Computed values

Task: estimate the r2SCAN result for CoS4V2 (Fd-3m).
Answer: formation energy -1.01 eV per atom

Task: estimate the r2SCAN result for BaSrCaN2 (P3m1).
Answer: formation energy -0.63 eV per atom